compound  space group  case  functional  remark  result
amorphous gallium zinc oxide (5:1 Ga:Zn) with one O replaced by F  -  at the oxygen site whose three bonds to gallium measured 1.87, 1.93 and 1.95 Å before defect formation  HISS  a learned potential made the glass; not checked against measurements; one site in one model; includes a lasting rearrangement of the glass  Fermi level, counted upwards from the conduction band minimum, at which the ion takes two electrons and parts into a neutral O vacancy and a distant ion (charge +1) -0.22 eV
beta-Si3N4  P63/m  substitutional C impurity at the Si site complexed with a substitutional Ti impurity at the Si site, net magnetization 0 μB (q = 0), 1 μB (q = -1), metastable geometry for q = -1  HSE06  such energies were too low in their lab check  vertical emission energy if radiative (electron capture at charge 0) 1.50 eV; vertical photoionization energy (electron release from charge -1) 3.03 eV; vertical emission energy if radiative (hole capture at charge -1) 2.74 eV; vertical photoionization energy (hole release from charge 0) 4.26 eV
AuAl2  Fm-3m  Co migration by the vacancy mechanism, on Al's site, paired with a vacancy of Al  RPBE on r²SCAN geometries  not checked against measurements  solute-vacancy binding energy (positive if they attract) 0.59 eV
wurtzite ZnO  -  substitutional Ag impurity at the Zn site complexed with a substitutional N impurity at the O site, charge +3, spin 1/2, about Cs symmetry, nucleus: Zn with 3 O at 1.89 to 1.93 Å, 2.82 Å from the atom with the most spin, mean of 2 alike  HSE06  -  quadrupole coupling eQVzz/h of ⁶⁷Zn 54.9 MHz; field-gradient asymmetry η 0.20; net spin on the atom (in its Voronoi cell) 0.009 electrons; net s spin on the atom (in its PAW sphere) 0.001 electrons; net p spin on the atom (in its PAW sphere) 0.003 electrons; net d spin on the atom (in its PAW sphere) 0.003 electrons